Computed values

crystal & space group & theory & result \\
\hline
La$_2$RuPt$_3$Al$_4$ & #115 & r2SCAN meta-GGA & average Bader volume of La 21.0 Å3; average Bader volume of Ru 24.5 Å3; average Bader volume of Pt 32.2 Å3; average Bader volume of Al 7.4 Å3 \\
Y$_4$Pd$_{15}$In & #123 & r2SCAN meta-GGA & average Bader volume of Y 13.2 Å3; average Bader volume of Pd 18.1 Å3; average Bader volume of In 14.8 Å3 \\
La$_2$Ni$_3$PtAs$_4$ & #115 & r2SCAN meta-GGA & average Bader volume of La 20.4 Å3; average Bader volume of Ni 13.2 Å3; average Bader volume of Pt 20.6 Å3; average Bader volume of As 19.0 Å3 \\
NiRh$_4$Al$_3$ & #123 & r2SCAN meta-GGA & average Bader volume of Ni 10.5 Å3; average Bader volume of Rh 19.7 Å3; average Bader volume of Al 5.0 Å3 \\